{"formula": "RuAl(110) (clean surface)", "case": "surface Ru atom (bonded to 6 Al and 4 Ru, and to C of the adsorbate; 0.1 Å above the adsorbate-free surface's top heavy atom; Ru-Al 2.53 to 2.67 Å, Ru-Ru 2.93 to 3.08 Å, Ru-adsorbate C 1.87 Å) beside reacted W(CO)6 (split into C4O4W (on Al and Ru) and 2 × CO (on Ru)), coverage 1.00 per nm²", "xc": "r²SCAN ΔSCF on r²SCAN+rVV10 geometries", "remark": "its lab check passed, but had no case like this; other products may be lower", "EB(Ru 3d5/2) − EB(substrate Ru 3d5/2) [eV]": 0.59, "initial-state contribution to the substrate-referenced ruthenium 3d5/2 binding-energy shift [eV]": 0.42, "final-state contribution to the Ru 3d5/2 core-level shift relative to the substrate peak [eV]": 0.17}